Simulation summary

[DFT (PBEsol)] tetragonal Ru₂Al₃ (I4/mmm), oxygen atoms inserted at random interstitial positions, 6.0 for every 100 atomic sites of the perfect crystal (remark: a cell changed shape, which a film might not allow): rms displacement u_rms of atoms from their lattice sites = 0.19 angstrom, largest principal strain against the perfect crystal at equal volume (in any cell, uncertain by up to 2 points) = 4.4 %, average number of Al neighbors per interstitial atom = 3.1, average number of Ru neighbors per interstitial atom = 0.9